Calculated properties

At the GGA-PBEsol level, Ta4TiVN6 (P-6) shows a mean atomic volume of 11 A^3/atom.